First-principles data

hydroxylated (101) face of α-cristobalite SiO2 with 4.9 OH nm⁻² present as single silanols, band of the skeletal bend at C bonded to three C and Ru (mixed with the symmetric Ru-C stretch of C bonded to three C and Ru; C-C stretch of CH3 bonded to C; the 2nd highest in wavenumber of 4 such; one mode per cell) at the reacting site after the step O-H* + Ru(EtCp)(dmpd) → O-Ru(dmpd)* + EtCpH (dmpd = 2,4-dimethylpentadienyl), 1.6 nm² surface cell; rev-vdW-DF2 (remark: not checked against measurements; the product may have lower forms); infrared intensity I_⊥ (per cell, field perpendicular to the surface plane) 0.1 km/mol